{"formula": "Rb2PdBr3Cl", "sg": "Amm2, no. 38", "xc": "r2SCAN+rVV10", "mean Bader charge (Rb) [e]": 0.85, "mean Bader charge (Pd) [e]": 0.49, "mean Bader charge (Br) [e]": -0.52, "mean Bader charge (Cl) [e]": -0.62}
{"formula": "LaCoAsO6", "sg": "C2, no. 5", "xc": "r2SCAN+U", "gap slope with pressure [meV/GPa]": -6.3, "calculated gap slope with log volume [eV]": 1.03, "calculated least direct gap slope with log volume [eV]": 1.03, "log moment slope with log volume": 0.91, "hydrostatic bulk modulus [GPa]": 162}